{"formula": "B1 scandium nitride", "case": "(001)-plane biaxial strain: +3%", "xc": "PBEsol", "strain-induced change in total energy [meV per atom]": 26.30, "average in-plane stress (σxx + σyy)/2 (tensile > 0) [GPa]": 11.88}
{"formula": "ordered Mg0.25Cd0.75O", "sg": "P3m1", "case": "uniaxially strained by +1% along [0001]", "xc": "LDA", "strain-induced change in total energy [meV per atom]": 0.355, "uniaxial stress (tension positive) [GPa]": 0.816}
{"formula": "MoIrGe2", "sg": "P21", "case": "-0.8% biaxial strain in the (001) plane", "xc": "MACE-MPA-0 (machine-learned potential)", "strain-induced change in total energy [meV per atom]": 1.127, "average in-plane stress (σxx + σyy)/2 (tensile > 0) [GPa]": -1.482}
{"formula": "B4 magnesium oxide", "case": "[1-100] axis strained by -2.4%, remaining dimensions unchanged", "xc": "PBE+D3(BJ)", "strain-induced change in total energy [meV per atom]": 4.189, "uniaxial stress (tension positive) [GPa]": -4.576}
{"formula": "manganese(II) bromide", "case": "nanosheet, +1% in-plane biaxial strain", "xc": "MACE-MPA-0 (machine-learned potential)", "strain-induced change in total energy [meV per atom]": 1.206, "average in-plane stress (tensile positive) [N/m]": 0.430}
{"formula": "NbW2VS8", "sg": "Pmm2", "case": "(010) biaxial strain, ε∥ = +1.5%, ε⊥ = 0", "xc": "PBE+D3(BJ)", "strain-induced change in total energy [meV per atom]": 6.008, "average in-plane stress (σxx + σyy)/2 (tensile > 0) [GPa]": 3.685}
{"formula": "lanthanum aluminate", "sg": "I4/mcm", "case": "uniaxially strained by -1% along [001]", "xc": "PBE", "strain-induced change in total energy [meV per atom]": 0.891, "uniaxial stress (tension positive) [GPa]": -2.518}
{"formula": "SnGeGaSb3Te8", "sg": "Pm", "case": "-2.4% uniaxial strain along [010]", "xc": "LDA", "remark": "doubtful", "strain-induced change in total energy [meV per atom]": 2.861}
{"formula": "rhombohedral perovskite potassium niobate", "case": "(0001)-plane biaxial strain: -1%", "xc": "PBE", "strain-induced change in total energy [meV per atom]": 2.257, "average in-plane stress (σxx + σyy)/2 (tensile > 0) [GPa]": -2.582}
{"formula": "YScSi2O7", "sg": "C2", "case": "-1% uniaxial strain along [100]", "xc": "PBE+D3(BJ)-ATM", "strain-induced change in total energy [meV per atom]": 0.834, "uniaxial stress (tension positive) [GPa]": -2.228}
{"formula": "NiCoSb6", "sg": "C2/m", "case": "(001)-plane biaxial strain: -2%", "xc": "PET-OMat-S (machine-learned potential)", "strain-induced change in total energy [meV per atom]": 9.611, "average in-plane stress (σxx + σyy)/2 (tensile > 0) [GPa]": -3.267}
{"formula": "WMoS4", "sg": "P-6m2", "case": "-2.4% uniaxial strain along [11-20]", "xc": "GFN1-xTB (tight binding)", "strain-induced change in total energy [meV per atom]": 5.600, "uniaxial stress (tension positive) [GPa]": -4.426}
{"formula": "Ga3InTeSe3", "sg": "P3m1", "case": "(0001) biaxial strain, ε∥ = +3%, ε⊥ = 0", "xc": "MACE-MPA-0+D3(BJ) (machine-learned potential)", "strain-induced change in total energy [meV per atom]": 12.85, "average in-plane stress (σxx + σyy)/2 (tensile > 0) [GPa]": 2.370}
{"formula": "Zr4CN2", "sg": "I4/mmm", "case": "[110] axis strained by +3%, remaining dimensions unchanged", "xc": "PET-OMat-S (machine-learned potential)", "strain-induced change in total energy [meV per atom]": 12.23, "uniaxial stress (tension positive) [GPa]": 8.780}
{"formula": "Co3IrSi4", "sg": "R3", "case": "[0001] axis strained by +2%, remaining dimensions unchanged", "xc": "SevenNet-0 (machine-learned potential)", "strain-induced change in total energy [meV per atom]": 4.448, "uniaxial stress (tension positive) [GPa]": 5.864}
{"formula": "In8AsPSb6", "sg": "Imm2", "case": "uniaxially strained by +1.5% along [100]", "xc": "r2SCAN", "strain-induced change in total energy [meV per atom]": 1.289, "uniaxial stress (tension positive) [GPa]": 0.856}
{"formula": "ordered In0.4Al0.6P", "sg": "Imm2", "case": "(100)-plane biaxial strain: +1%", "xc": "PET-OMAD-S+D3(BJ) (machine-learned potential)", "strain-induced change in total energy [meV per atom]": 2.001, "average in-plane stress (σxx + σyy)/2 (tensile > 0) [GPa]": 1.483}
{"formula": "AlGa3In2Sb6", "sg": "P3m1", "case": "+4.5% shear, axes [1-100] and [11-20]", "xc": "PBE", "strain-induced change in total energy [meV per atom]": 4.949, "stress in shear [GPa]": 1.144}
{"formula": "Al4NPAs2", "sg": "Cm", "case": "(001) biaxial strain, ε∥ = +3%, ε⊥ = 0", "xc": "MACE-MPA-0 (machine-learned potential)", "strain-induced change in total energy [meV per atom]": 18.54, "average in-plane stress (σxx + σyy)/2 (tensile > 0) [GPa]": 4.899}
{"formula": "cesium hexafluoroniobate", "sg": "R-3", "case": "uniaxially strained by -0.5% along [0001]", "xc": "MACE-MPA-0 (machine-learned potential)", "remark": "doubtful", "strain-induced change in total energy [meV per atom]": 0.048, "uniaxial stress (tension positive) [GPa]": -0.142}
{"formula": "ZrAsBr", "case": "nanosheet, εyy = +2.4%, other strain components zero, y in-plane and ⊥ shortest lattice vector", "xc": "LDA", "strain-induced change in total energy [meV per atom]": 3.854, "σ2D (uniaxial, tensile positive) [N/m]": 1.298}
{"formula": "ordered Ge0.25Si0.75O2", "sg": "Cmmm", "case": "(010) biaxial strain, ε∥ = +3%, ε⊥ = 0", "xc": "rigid-ion Morse (force field)", "strain-induced change in total energy [meV per atom]": 34.73, "average in-plane stress (σxx + σyy)/2 (tensile > 0) [GPa]": 20.01}
{"formula": "sinoite (disilicon dinitride oxide)", "case": "uniaxially strained by -1.2% along [100]", "xc": "LDA", "strain-induced change in total energy [meV per atom]": 1.532, "uniaxial stress (tension positive) [GPa]": -3.250}
{"formula": "hexagonal-diamond Ge", "sg": "P63/mmc", "case": "-2.4% biaxial strain in the (0001) plane", "xc": "GFN1-xTB (tight binding)", "strain-induced change in total energy [meV per atom]": 13.82, "average in-plane stress (σxx + σyy)/2 (tensile > 0) [GPa]": -3.878}